Simulation summary

## Ge1 Ni1 Ti1 [Pnma, No. 62], crystal structure from r2SCAN, cell edges b, a, c in order of increasing length
DFT-PBEsol results
ρ₀λ product along a (constant mean free path approximation): 160 ×10⁻¹⁶ Ω m²
ρλ along the b axis at constant λ: 80.6 ×10⁻¹⁶ Ω m²
ρ₀λ product along c (constant mean free path approximation): 126 ×10⁻¹⁶ Ω m²
ratio λ/⟨σ⟩ of mean free path to direction-averaged conductivity (constant λ): 113 ×10⁻¹⁶ Ω m²

## K1 P2 Rh2 [I4/mmm, No. 139], crystal structure from r2SCAN
LAK results
ρ₀λ product along a (constant mean free path approximation): 16.6 ×10⁻¹⁶ Ω m²
ρ₀λ product along c (constant mean free path approximation): 359 ×10⁻¹⁶ Ω m²
ratio λ/⟨σ⟩ of mean free path to direction-averaged conductivity (constant λ): 24.3 ×10⁻¹⁶ Ω m²

## B4 Ir4 La1 [P4₂/n, No. 86], crystal structure from r2SCAN
DFT-HSE06 results
ρ₀λ product along a (constant mean free path approximation): 73.3 ×10⁻¹⁶ Ω m²
ρ₀λ product along c (constant mean free path approximation): 15.3 ×10⁻¹⁶ Ω m²
ratio λ/⟨σ⟩ of mean free path to direction-averaged conductivity (constant λ): 32.4 ×10⁻¹⁶ Ω m²

## Pt1 Si1 Sr1 [P2₁3, No. 198], crystal structure from r2SCAN
r²SCAN + SOC results
ρ₀λ product (constant mean free path approximation): 42.5 ×10⁻¹⁶ Ω m²

## ordered PtCd₀.₅Zn₀.₅ [P4/mmm, No. 123], crystal structure from r2SCAN
DFT-PBEsol results
ρ₀λ product along a (constant mean free path approximation): 13.1 ×10⁻¹⁶ Ω m²
ρ₀λ product along c (constant mean free path approximation): 9.56 ×10⁻¹⁶ Ω m²
ratio λ/⟨σ⟩ of mean free path to direction-averaged conductivity (constant λ): 11.6 ×10⁻¹⁶ Ω m²

## Al2 Lu1 Ni1 [Cmcm, No. 63], r2SCAN-optimized geometry with lattice parameters a < c < b
LAK results
ρ₀λ product along a (constant mean free path approximation): 11.6 ×10⁻¹⁶ Ω m²
ρλ along the b axis at constant λ: 18.5 ×10⁻¹⁶ Ω m²
ρ₀λ product along c (constant mean free path approximation): 24.9 ×10⁻¹⁶ Ω m²
ratio λ/⟨σ⟩ of mean free path to direction-averaged conductivity (constant λ): 16.7 ×10⁻¹⁶ Ω m²

## luberoite (Pt₅Se₄), crystal structure from r2SCAN, cell edges b, a, c in order of increasing length
DFT-r2SCAN results
ratio λ/⟨σ⟩ of mean free path to direction-averaged conductivity (constant λ): 24.0 ×10⁻¹⁶ Ω m²

## rocksalt ZrP, crystal structure from r2SCAN
DFT-PBEsol results
ρ₀λ product (constant mean free path approximation): 9.62 ×10⁻¹⁶ Ω m²

## half-Heusler MgCuSn, crystal structure from r2SCAN
LAK results
ρ₀λ product (constant mean free path approximation): 10.7 ×10⁻¹⁶ Ω m²

## Lu1 Si1 [Cmcm, No. 63]
r²SCAN + SOC results
remark: not checked against measurements
ρ₀λ product along a (constant mean free path approximation): 45.7 ×10⁻¹⁶ Ω m²
ρλ along the b axis at constant λ: 31.2 ×10⁻¹⁶ Ω m²
ρ₀λ product along c (constant mean free path approximation): 7.48 ×10⁻¹⁶ Ω m²
product of bulk resistivity and electron mean free path, averaged over current directions, with constant mean free path: 16.0 ×10⁻¹⁶ Ω m²

## B3 Ru2 [P6₃/mmc, No. 194]
LAK results
remark: not checked against measurements
ρ₀λ product along a (constant mean free path approximation): 13.3 ×10⁻¹⁶ Ω m²
ρ₀λ product along c (constant mean free path approximation): 19.3 ×10⁻¹⁶ Ω m²
product of bulk resistivity and electron mean free path, averaged over current directions, with constant mean free path: 14.8 ×10⁻¹⁶ Ω m²

## Ta3Be2 [P4/mbm]
RPBE results
remark: not checked against measurements; the phonons aren't converged
ρ₀λ product along a (constant mean free path approximation): 11.8 ×10⁻¹⁶ Ω m²
ρ₀λ product along c (constant mean free path approximation): 7.16 ×10⁻¹⁶ Ω m²
product of bulk resistivity and electron mean free path, averaged over current directions, with constant mean free path: 9.71 ×10⁻¹⁶ Ω m²